r²SCAN run on K2BaYF8 in I-4m2, tetragonal finished: total magnetic moment per atom = 0.08 μ_B/atom
r²SCAN run on CuOsO4 in P2/c, monoclinic finished: total magnetic moment per atom = 0.16 μ_B/atom
r2SCAN+rVV10 run on Y6AlSe4 in Cmcm, orthorhombic finished: total magnetic moment per atom = 0.00 μ_B/atom
r²SCAN run on CuMgGe2O6 in C2/c, monoclinic finished: total magnetic moment per atom = 0.00 μ_B/atom
r2SCAN+U+rVV10 run on Li2Co(CO3)2·4H2O in C2/c, monoclinic finished: total magnetic moment per atom = 0.00 μ_B/atom
r²SCAN run on K3CuMg2F9 in C2/m finished: total magnetic moment per atom = 0.00 μ_B/atom
r²SCAN run on Rb2KNbOF5 in I4mm, tetragonal finished: total magnetic moment per atom = 0.10 μ_B/atom
r²SCAN run on Sc2ZrFe4Ge4 in Immm finished: total magnetic moment per atom = 0.00 μ_B/atom
r²SCAN run on AgInNpS4 in Imma, orthorhombic finished: total magnetic moment per atom = 0.00 μ_B/atom
r2SCAN+rVV10 run on RbCeSeS in R3m, rhombohedral finished: total magnetic moment per atom = 0.25 μ_B/atom
r²SCAN run on LaCo2Al in R-3m, rhombohedral finished: total magnetic moment per atom = 0.00 μ_B/atom
r²SCAN run on NpTa4O12 in I4/mmm, tetragonal finished: total magnetic moment per atom = 0.18 μ_B/atom